{"compound": "slab model of the monoclinic HfO₂ (1̄11) surface (P21/c, free-standing, 6 cation layers)", "system": "2 H₂O adsorbed per face, 2 La for Hf and 1 O vacancy per 44 Å² cell, dopants in the middle layers", "method": "PBEsol on r2SCAN+rVV10 geometries", "remark": "not checked against measurements", "energy to incorporate lanthanum from hexagonal La₂O₃ while expelling monoclinic HfO₂ [eV per La]": 0.961}